{"compound": "In2 S2 Se2 Zn1", "space_group": "P1", "system": "selenium-site vacancy, site at 0.92 0.86 0.27, multiplicity 1, Wyckoff letter a", "method": "r2SCAN+rVV10 with HSE06 band edges", "transition level above valence band (+2/0) [eV]": 0.56, "transition level below conduction band (+2/0) [eV]": 1.62}
{"compound": "Al1 N1", "system": "titanium incorporated on the aluminum sublattice", "method": "PBE0", "transition level above valence band (+1/0) [eV]": 3.93, "transition level above valence band (0/-1) [eV]": 5.33}
{"compound": "Ba3SrSb2O9", "space_group": "P-1", "system": "F on O's site, site 2i at 0.42 0.26 0.57", "method": "HSE06", "transition level above valence band (+1/-1) [eV]": 3.49, "transition level below conduction band (+1/-1) [eV]": 1.64}
{"compound": "Cl3 Nb1 Se1", "space_group": "P2/c", "system": "oxygen incorporated on the chlorine sublattice, on the 4g position, fractional coordinates 0.25, 0.05, 0.8", "method": "r2SCAN+rVV10 with HSE06 band edges", "transition level above valence band (+1/0) [eV]": 0.21, "transition level below conduction band (+1/0) [eV]": 1.60, "transition level above valence band (0/-1) [eV]": 1.17, "transition level below conduction band (0/-1) [eV]": 0.65}
{"compound": "α-quartz SiO₂", "system": "hydrogen–aluminum defect pair (Hᵢ–Al_Si)", "method": "HSE06", "transition level above valence band (+1/0) [eV]": 0.18, "transition level below conduction band (+1/0) [eV]": 7.60}
{"compound": "hexagonal BN", "system": "magnesium–carbon defect pair (Mg_B–C_N)", "method": "PBE0", "remark": "C_N–Mg_B(-1) has rearranged away from the named sites; C_N–Mg_B(-2) has rearranged away from the named sites", "transition level above valence band (-1/-2) [eV]": 3.04}
{"compound": "α-Al₂O₃", "system": "copper–lanthanum defect pair (Cuᵢ–La_Al)", "method": "r²SCAN", "remark": "the host may rearrange around La_Al–Cu_i(-1)", "transition level above valence band (+1/-1) [eV]": 6.12}
{"compound": "Ca2 Hf1 O4", "space_group": "Pbam", "system": "lithium incorporated on the calcium sublattice", "method": "r2SCAN with HSE06 band edges", "transition level above valence band (0/-1) [eV]": 0.97, "transition level below conduction band (0/-1) [eV]": 4.50}
{"compound": "AgInTeSe", "space_group": "Cc", "system": "Mg on In's site", "method": "HSE06", "transition level above valence band (0/-1) [eV]": 0.04, "transition level below conduction band (0/-1) [eV]": 0.88}
{"compound": "Ga1 In1 O4 Zn1", "space_group": "P2/m", "system": "lithium–hafnium defect pair (Li_Zn–Hf_In), ordered alloy structure", "method": "HSE06", "transition level above valence band (+2/+1) [eV]": 0.04, "transition level below conduction band (+2/+1) [eV]": 2.94, "transition level above valence band (+1/0) [eV]": 0.23, "transition level below conduction band (+1/0) [eV]": 2.75}
{"compound": "LiBa2ReN4", "space_group": "P21/m", "system": "Li vacancy", "method": "HSE06", "remark": "further charges may be stable", "transition level above valence band (0/-1) [eV]": 0.54, "transition level below conduction band (0/-1) [eV]": 2.28}
{"compound": "Ca2 S5 Sb2", "space_group": "P2₁/c", "system": "praseodymium incorporated on the calcium sublattice, atomic position 4e: 0.33, 0.23, 0.17", "method": "r2SCAN+rVV10 with HSE06 band edges", "remark": "further charges may be stable; 4f levels left out", "transition level above valence band (+1/0) [eV]": 1.83, "transition level below conduction band (+1/0) [eV]": 0.31}
{"compound": "Mg1 S5 Zn4", "space_group": "P3m1", "system": "magnesium-site vacancy, site at 0 0 0, multiplicity 1, Wyckoff letter a", "method": "r2SCAN with HSE06 band edges", "transition level above valence band (+2/+1) [eV]": 0.55, "transition level below conduction band (+2/+1) [eV]": 2.91, "transition level above valence band (+1/0) [eV]": 0.55, "transition level below conduction band (+1/0) [eV]": 2.90, "transition level above valence band (0/-1) [eV]": 0.64, "transition level below conduction band (0/-1) [eV]": 2.81}
{"compound": "Ruddlesden-Popper Ba₂SnO₄", "system": "gadolinium incorporated on the barium sublattice", "method": "HSE06", "remark": "4f levels left out", "transition level above valence band (+1/-1) [eV]": 3.93, "transition level below conduction band (+1/-1) [eV]": 0.44}
{"compound": "β-Ga₂O₃", "system": "gallium-site vacancy", "method": "HSE06", "remark": "v_Ga(+1) can rearrange into a lower defect; the host may rearrange around v_Ga(+1); v_Ga can rearrange into a lower defect", "transition level above valence band (+1/-1) [eV]": 1.54, "transition level below conduction band (+1/-1) [eV]": 2.64}
{"compound": "monoclinic HfO2", "space_group": "P21/c", "system": "S on O's site next to interstitial Cu", "method": "PBE0", "remark": "a level of S_O–Cu_i may be missing", "transition level above valence band (+4/+2) [eV]": 1.89, "transition level above valence band (+2/+1) [eV]": 2.50, "transition level above valence band (+1/-1) [eV]": 5.16}
{"compound": "y-Y₂Si₂O₇", "system": "magnesium incorporated on the yttrium sublattice", "method": "DD-RSH-CAM", "remark": "further charges may be stable", "transition level above valence band (0/-1) [eV]": 2.61, "transition level below conduction band (0/-1) [eV]": 6.45}
{"compound": "Cd3 Mg1 Te4", "space_group": "I-42m", "system": "lithium incorporated on the magnesium sublattice", "method": "HSE06", "remark": "further charges may be stable", "transition level above valence band (+1/-1) [eV]": 0.19, "transition level below conduction band (+1/-1) [eV]": 1.82}
{"compound": "ZnAsF5", "space_group": "C2/c", "system": "O on F's site, site 8f at 0.22 0.42 0.46", "method": "HSE06", "transition level above valence band (+1/-1) [eV]": 2.59, "transition level below conduction band (+1/-1) [eV]": 3.95}
{"compound": "Sr6TiO8", "space_group": "Fm-3m", "system": "F on O's site, site 24e at 0.2 0 0", "method": "HSE06", "remark": "further charges may be stable", "transition level above valence band (+1/0) [eV]": 4.05, "transition level below conduction band (+1/0) [eV]": 0.70}
{"compound": "diamond (C)", "system": "oxygen–germanium defect pair (O_C–Ge_C)", "method": "HSE06", "transition level above valence band (-1/-2) [eV]": 4.51, "transition level below conduction band (-1/-2) [eV]": 0.80}
{"compound": "As2 Ge1 O4", "space_group": "P2₁/c", "system": "erbium incorporated on the germanium sublattice", "method": "HSE06", "remark": "4f levels left out", "transition level above valence band (+1/0) [eV]": 2.30, "transition level below conduction band (+1/0) [eV]": 1.68, "transition level above valence band (0/-1) [eV]": 2.42, "transition level below conduction band (0/-1) [eV]": 1.56}
{"compound": "Cd2 Hg1 Se3", "space_group": "Cc", "system": "indium incorporated on the cadmium sublattice, site at 0.5 0.08 0.5, multiplicity 4, Wyckoff letter a", "method": "DD-RSH-CAM", "transition level above valence band (+1/0) [eV]": 1.27, "transition level below conduction band (+1/0) [eV]": 0.00}
{"compound": "Mg1 O8 Zn7", "space_group": "Cm", "system": "chlorine incorporated on the oxygen sublattice, site at 0.28 0 0.67, multiplicity 2, Wyckoff letter a", "method": "HSE06", "transition level above valence band (+1/0) [eV]": 2.77, "transition level below conduction band (+1/0) [eV]": 0.04}